Computed values

Crystal & Symmetry & Method & Electron effective mass m* [m_e] \\
\hline
rhombohedral ordered PbTe$_{0.5}$Se$_{0.5}$ & R$\bar{3}$m & HSE06 with spin-orbit coupling where it matters, over all directions & 0.06 \\
tetragonal ordered Mg$_{0.5}$Hg$_{0.5}$Se & I$\bar{4}$2d & HSE06 with spin-orbit coupling where it matters, over all directions & 0.15 \\
tetragonal ordered Mg$_{0.25}$Zn$_{0.75}$Se & I$\bar{4}$2m & HSE06 with spin-orbit coupling where it matters, over all directions & 0.16 \\
Sr5Ga6O14 & P21/c & HSE06 with spin-orbit coupling where it matters, over all directions & 0.38 \\